1. diamond cubic Si (space group #227), N_Si-Au_Si pair, charge -1, spin 1/2, about Cs symmetry, nucleus: Si with 3 Si at 2.31 to 2.35 Å and 1 Au at 2.38 Å, 2.38 Å from the atom with the most spin, mean of 2 alike: PBEsol on HSE06 geometries net spin on the atom (in its Voronoi cell) 0.143 electrons